Crystal	Space group	Case	Functional	Remark	Result
Al(CH3)2Cl* dissociation to Al(CH3)2* and Cl* on the Al/Ni-terminated NiAl(110) surface with 22.4 preadsorbed Ni atoms per nm²	-	supercell area of 0.94 nm²	r2SCAN+rVV10//rev-vdW-DF2	the same calculation in rev-vdW-DF2 missed its lab check on clean surfaces' barriers; may include the slab's own magnetism; an adsorbed state may be short-lived; the surface itself rearranges; the layer rearranges into a lower form than its reference; the layer rearranges into a higher form than its reference, and a lower one may exist	ETS − E(separately adsorbed products) 0.28 eV
Si0.5Ge0.5(100)-(2×1), one H per dimer atom, with 3.3 HCl nm⁻² adsorbed	-	removal of one surface atom as GeCl4(g), 1.23 nm² supercell	rev-vdW-DF2//r2SCAN+rVV10	not checked against measurements; a rebuilt layer, which a real surface needn't reach; an upper bound; one random arrangement of the alloy	E_rem, lowest value among the sites found, any ligands sourced from the surface 3.85 eV
a free-standing (101) film of 6 cation layers cut from tetragonal (P42/nmc) Hf0.5Zr0.5O2	-	indexed on a 3.6 × 3.6 × 5.2 Å cell, Hf and Zr in alternate planes, bare, doped with 2 Lu for Hf and 1 O vacancy per 45 Å² cell, dopants in the second cation layer	PBEsol on r2SCAN+rVV10 geometries	the same calculation in r2SCAN+rVV10 missed its lab check; the doped film is only metastable with the dopants in the middle; includes a rearrangement of a face with the dopants in the middle	energy change on moving Lu from the film's middle to the site, negative if favorable -0.491 eV per Lu
titanium oxide (TiO2)	P42/mnm	mode I cleavage on (101), rutile form, two oxygen-terminated surfaces, layer spacing at the cut 0.97 Å before cleavage	DFT (r2SCAN)	-	cohesive stress at a rigid separation of 0.15 Å 23.2 GPa; cohesive stress at a rigid separation of 0.3 Å 32.2 GPa; cohesive stress at a rigid separation of 0.41 Å 33.7 GPa; cohesive stress at a rigid separation of 0.45 Å 33.5 GPa; cohesive stress at a rigid separation of 0.6 Å 31.0 GPa; cohesive stress at a rigid separation of 0.8 Å 25.6 GPa
4H-SiC	P63mc	K on C's site, 4H polytype, hexagonal (h) C site, charge +1, 2 unpaired electrons, no free-carrier scattering, 1e20 defects/cm³, averaged over directions	r2SCAN + T-matrix and Boltzmann transport	this method missed its lab check on dopants that give free carriers; the defect's scattering is probably a little low; leaves out scattering by the defect's spin or reorientation	lattice thermal conductivity reduction at room temperature 60 %; 300 K thermal resistivity rise due to defects 3.5 m K/kW
TaN/Al0.86Sc0.14N/TaN stack in short circuit ((0001)-oriented wurtzite film, Ta-terminated (111) electrodes)	-	tFE = 8 cation layers, ordered alloy (minority-cation zigzag chains), B1-TaN strained to match the FE, single domain, abrupt electrode/FE interfaces	LDA on r2SCAN+rVV10 geometries	the same calculation in r2SCAN+rVV10 missed its lab check; an electrode reconstructed; includes any change in the interface's bonding	electron barrier with polarization pointing away from the electrode minus that with it pointing toward the electrode -0.17 eV
a bilayer of HfSSe (Se-Hf-S from the bottom) on HfSSe (S-Hf-Se from the bottom) in AbC AcB stacking	-	sites lettered from the bottom, anions in capitals	rev-vdW-DF2	not checked against measurements	VB edge position relative to E_vac on the upper side -5.816 eV; CBM energy referenced to the top-surface vacuum level -5.194 eV
the reaction Mo(OH)Cl4* → MoCl4* + OH* on Mo/Si-terminated tetragonal MoSi2(110)	-	-	optB88-vdW//rev-vdW-DF2	the same calculation in rev-vdW-DF2 missed its lab check	activation energy from the adsorbed reactant 0.81 eV
indium gallium zinc oxide (InGaZnO4)	P2/m	complex of a nitrogen-on-oxygen substitution and a nitrogen-on-oxygen substitution, Ga and Zn ordered in rows, charge +2, spin 1, on the O site with 2 Ga and 2 Zn at a mean 1.99 Å and the O site with 3 In and 1 Zn at a mean 2.12 Å, about C1 symmetry, nucleus: Zn with 3 O at 1.96 to 2.00 Å and 1 N at 2.08 Å, 2.83 Å from the atom with the most spin	r2SCAN on HSE06 geometries	the ground state is unsure	⁶⁷Zn quadrupolar coupling constant CQ 13.7 MHz; net spin within the atom's Voronoi cell 0.056 electrons
gas-phase metathesis TaI5 + Al(N(CH3)2)3 → Ta(N(CH3)2)I4 + Al(N(CH3)2)2I	-	-	r2SCAN-D4//ωB97X-D3(BJ)	not checked against measurements	ΔH_rxn at 298 K -79.4 kJ mol⁻¹
(101)-oriented α-cristobalite SiO2 with 4.9 × 10¹⁴ surface Cl atoms/cm²	-	O atom (in O3; bonded to O, and to Si of the surface) of reacted O3 (turned into ClO3 (with Cl from the slab, on Si)), θ = 0.61 nm⁻²	r2SCAN ΔSCF on r2SCAN+rVV10 geometries	not checked against measurements; other products may be lower	initial-state contribution to the O 1s core-level shift relative to O bonded to O in gas-phase O3 -1.03 eV
Si diffusion along the Σ11 (113)[1-10] symmetric tilt grain boundary in fcc Rh	-	-	RPBE	the same calculation in r2SCAN missed its lab check	sum of migration energy along [1-10] and any defect formation energy 2.40 eV; sum of migration energy along [33-2] and any defect formation energy 2.51 eV; minimum activation energy over directions, referenced to bulk diffusion -0.21 eV; difference between grain-boundary and bulk activation energies plus segregation energy (lowest-barrier direction) -0.50 eV